Simulation summary

1. ordered Mg0.25Zn0.75Te [#215]: HSE06 volume 30.2 Å³ per atom
2. YTiIr2Al [I-4m2]: BEEF-vdW volume 18.7 Å³ per atom
3. Cd3Mg3S2Se4 [P3m1]: AM05 volume 26.3 Å³ per atom
4. ordered ZnSe0.75Te0.25 [#25]: r2SCAN volume 24.1 Å³ per atom